| Formula | Space group | Theory | Result |
|---|---|---|---|
| CdI2-type VI2 | P-3m1 | r2SCAN+rVV10 | lead of parallel spins with both orders on one structure -15.8 meV per magnetic atom; change of the lead of parallel spins for each 1% more volume 1.30 meV per magnetic atom; excess volume of parallel spins over the opposed order 1.07 %; size of the moments with parallel spins over that in the opposed order 1.02; size of the change in the lead of parallel spins for 1% more volume 1.30 meV per magnetic atom; size of the change of volume that would bring the two orders level 5.8 % |
| rubidium manganese bromide Rb2MnBr5 | P4/mmm | r2SCAN+U | lead of parallel spins with both orders on one structure -23.0 meV per magnetic atom; change of the lead of parallel spins for each 1% more volume -1.48 meV per magnetic atom; excess volume of parallel spins over the opposed order -0.65 %; size of the moments with parallel spins over that in the opposed order 1.01 |
| thallium chromium bromide TlCrBr3 | C2/c | DFT (r2SCAN) | lead of parallel spins with both orders on one structure -28.5 meV per magnetic atom; change of the lead of parallel spins for each 1% more volume 1.12 meV per magnetic atom; excess volume of parallel spins over the opposed order 0.78 %; size of the moments with parallel spins over that in the opposed order 1.01; share of the antiparallel order's lead that 1% more volume takes away 3.9 %; lead of the antiparallel order, with both orders on one structure 29 meV per magnetic atom |
| barium titanium technetium oxide Ba3TiTc2O9 | Amm2 | r2SCAN+U | lead of parallel spins with both orders on one structure -404.8 meV per magnetic atom; change of the lead of parallel spins for each 1% more volume 9.96 meV per magnetic atom; excess volume of parallel spins over the opposed order 1.01 %; size of the moments with parallel spins over that in the opposed order 1.04 |
| TiOBr | Pmmn | r2SCAN+rVV10 | lead of parallel spins with both orders on one structure -24.5 meV per magnetic atom; change of the lead of parallel spins for each 1% more volume 1.04 meV per magnetic atom; excess volume of parallel spins over the opposed order 0.95 %; size of the moments with parallel spins over that in the opposed order 1.05; size of the change in the lead of parallel spins for 1% more volume 1.04 meV per magnetic atom; size of the change of volume that would bring the two orders level 13.1 % |
| sodium vanadium fluoride Na2VF4 | Cmmm | r2SCAN+U | lead of parallel spins with both orders on one structure -6.5 meV per magnetic atom; change of the lead of parallel spins for each 1% more volume 0.70 meV per magnetic atom; excess volume of parallel spins over the opposed order 0.30 %; size of the moments with parallel spins over that in the opposed order 1.00; size of the change in the lead of parallel spins for 1% more volume 0.70 meV per magnetic atom; size of the change of volume that would bring the two orders level 6.7 % |
| cesium nickel fluoride Cs2NiF5 | P4/mmm | r2SCAN+U | lead of parallel spins with both orders on one structure -66.2 meV per magnetic atom; change of the lead of parallel spins for each 1% more volume 0.44 meV per magnetic atom; excess volume of parallel spins over the opposed order 0.17 %; size of the moments with parallel spins over that in the opposed order 1.04; share of the antiparallel order's lead that 1% more volume takes away 0.7 %; lead of the antiparallel order, with both orders on one structure 66 meV per magnetic atom |
| MgAlCrO4 spinel | Imma | r2SCAN+U | lead of parallel spins with both orders on one structure -19.0 meV per magnetic atom; change of the lead of parallel spins for each 1% more volume 1.78 meV per magnetic atom; excess volume of parallel spins over the opposed order 0.21 %; size of the moments with parallel spins over that in the opposed order 1.01; share of the antiparallel order's lead that 1% more volume takes away 9.4 %; lead of the antiparallel order, with both orders on one structure 19 meV per magnetic atom |
| CoPd | R-3m | DFT (r2SCAN) | lead of parallel spins with both orders on one structure 100.6 meV per magnetic atom; change of the lead of parallel spins for each 1% more volume -4.50 meV per magnetic atom; excess volume of parallel spins over the opposed order -1.43 %; size of the moments with parallel spins over that in the opposed order 1.12 |
| VBr2 | P-3m1 | r2SCAN+rVV10 | lead of parallel spins with both orders on one structure -50.6 meV per magnetic atom; change of the lead of parallel spins for each 1% more volume 2.14 meV per magnetic atom; excess volume of parallel spins over the opposed order 2.08 %; size of the moments with parallel spins over that in the opposed order 1.02; size of the change in the lead of parallel spins for 1% more volume 2.14 meV per magnetic atom; size of the change of volume that would bring the two orders level 16.2 % |
| LiVSi2O6 | C2/c | r2SCAN+U | lead of parallel spins with both orders on one structure -19.6 meV per magnetic atom; change of the lead of parallel spins for each 1% more volume 2.84 meV per magnetic atom; excess volume of parallel spins over the opposed order 0.33 %; size of the moments with parallel spins over that in the opposed order 1.01; size of the change in the lead of parallel spins for 1% more volume 2.84 meV per magnetic atom; size of the change of volume that would bring the two orders level 5.5 % |
| manganese technetium fluoride MnTcF6 | Fm-3m | r2SCAN+U | lead of parallel spins with both orders on one structure -3.5 meV per magnetic atom; change of the lead of parallel spins for each 1% more volume 0.62 meV per magnetic atom; size of the moments with parallel spins over that in the opposed order 1.01; excess volume of parallel spins over the opposed order 0.19 % |